With PBEsol, we obtain for the (11-20) surface of intermetallic NiAg2Cu4 (space group R3m) (5.3 Å film) a calculated bandgap energy of 0.00 eV.
Calculations on Nb4Co3 (space group P6/mmm) with PBEsol+DMFT yield a calculated bandgap energy of 0.00 eV.
With HSE06, we obtain for the (110) surface of intermetallic MgZrZn2 (space group Fm-3m) (6.9 Å film) a calculated bandgap energy of 0.00 eV.
Calculations on the (001) surface of In2GaAlSe6 (space group C2/c) (10.5 Å film) with HISS yield a calculated bandgap energy of 2.69 eV.
Calculations on intermetallic SrY4Pt4 (space group C2/m) with PBEsol yield a calculated bandgap energy of 0.00 eV.
Calculations on the magnesium cadmium selenide Mg5CdSe6 (space group C2/m) with GAM yield a calculated bandgap energy of 1.37 eV.
Calculations on the (100) surface of magnesium cadmium zinc oxide MgCdZn4O6 (space group C2/m) (13.0 Å film) with HSE06 yield a calculated bandgap energy of 2.31 eV.
Calculations on MgSc4C2S (space group P-6m2) with r²SCAN+D3(BJ) yield a calculated bandgap energy of 0.00 eV.
With HSE06, we obtain for the (100) surface of intermetallic RuRh2Pt (space group I4/mmm) (3.8 Å film) a calculated bandgap energy of 0.00 eV.
Calculations on the (101) surface of indium aluminum telluride In2AlTe4 (space group I-42m) (5.7 Å film) with HSE06 yield a calculated bandgap energy of 0.00 eV.
With optB86b-vdW, we obtain for a (010) slab of Mg2BN2Br (about 10 Å thick, with Ga for the outermost B) a calculated bandgap energy of 1.87 eV.
With HSE06, we obtain for the (10-10) surface of intermetallic Sc4Pd2AuGa (space group R-3m) (6.7 Å film) a calculated bandgap energy of 0.00 eV.